DFT results

GGA-PBEsol run on tetragonal Pb2Ni3Pt3 (space group P-4m2, no. 115), using the Pt3Ni3Sb2 cell parameters (remark: doubtful) finished: DOS near EF (about ±0.2 eV) = 0.361 states/eV per atom
GGA-PBE run on trigonal SnSi2Ge3 (space group P3m1, no. 156), uniaxial strain ∥ [1-100]: +2.4% finished: DOS near EF (about ±0.2 eV) = 0.045 states/eV per atom, E(ε) − E(0) = 4.342 meV/atom, σ (uniaxial, tension positive) = 2.378 GPa
GGA-PBE run on monoclinic WNbO5 (space group Pm, no. 6), pressure: 12 GPa finished: DOS near EF (about ±0.2 eV) = 0.300 states/eV per atom
LDA run on WNbSe4, 2D slab, +1.5% in-plane biaxial strain finished: DOS near EF (about ±0.2 eV) = 0.548 states/eV per atom
GGA-PBEsol run on CrMoN2 (space group P3m1), -1% biaxial strain in the (0001) plane finished: DOS near EF (about ±0.2 eV) = 0.527 states/eV per atom, E(ε) − E(0) = 4.406 meV/atom, direction-averaged in-plane stress σip (positive for tension) = -7.837 GPa
LAK run on GaB3N2As2 (space group R3m) finished: DOS near EF (about ±0.2 eV) = 0.030 states/eV per atom
AM05 run on CoTiF6 (space group Fm-3m), -4.5% biaxial strain in the (001) plane (remark: not the ground state) finished: DOS near EF (about ±0.2 eV) = 0.743 states/eV per atom, degree of spin polarisation around EF = -100 %, largest atomic spin magnetic moment = 2.695 μ_B
GGA-PBE run on tetragonal Cu2Sc (space group I4/mmm, no. 139) finished: DOS near EF (about ±0.2 eV) = 0.391 states/eV per atom, Fermi-surface average of vF = 4.986 10⁵ m/s
AM05 run on trigonal Zr3CN2 (space group P-3m1, no. 164), uniaxial strain ∥ [1-100]: +0.75% finished: DOS near EF (about ±0.2 eV) = 0.294 states/eV per atom
GGA-PBE run on TaSnTe4, sheet, +3% biaxial strain in its plane finished: DOS near EF (about ±0.2 eV) = 0.352 states/eV per atom, E(ε) − E(0) = 14.62 meV/atom, mean in-plane stress (σxx + σyy)/2 (negative in compression) = 1.436 N/m
GGA-PBEsol run on W4VN5 (space group I4/m), at 4.5 GPa (remark: doubtful) finished: DOS near EF (about ±0.2 eV) = 0.537 states/eV per atom, largest atomic spin magnetic moment = 1.714 μ_B
LDA run on hexagonal Pb2Ca (space group P6_3/mmc, no. 194), (0001) biaxial strain, ε = -1% finished: DOS near EF (about ±0.2 eV) = 0.464 states/eV per atom, E(ε) − E(0) = 2.444 meV/atom, direction-averaged in-plane stress σip (positive for tension) = -1.327 GPa
GGA-PBEsol run on trigonal CrNbHfN3 (space group P3m1, no. 156), under uniaxial strain of +2% in the [0001] direction, other dimensions fixed finished: DOS near EF (about ±0.2 eV) = 0.351 states/eV per atom, degree of spin polarisation around EF = -5.43 %, largest atomic spin magnetic moment = 1.991 μ_B, E(ε) − E(0) = 4.772 meV/atom, σ (uniaxial, tension positive) = 7.932 GPa
GGA-PBEsol run on rhombohedral Nb3Zr2C2N3 (space group R3m, no. 160) finished: DOS near EF (about ±0.2 eV) = 0.333 states/eV per atom
LDA run on α-WSi2, (001) biaxial strain, ε∥ = -3.6%, ε⊥ = 0 finished: DOS near EF (about ±0.2 eV) = 0.089 states/eV per atom, E(ε) − E(0) = 70.34 meV/atom, direction-averaged in-plane stress σip (positive for tension) = -25.21 GPa
r²SCAN run on C15 W2Hf (space group Fd-3m, no. 227) finished: DOS near EF (about ±0.2 eV) = 0.366 states/eV per atom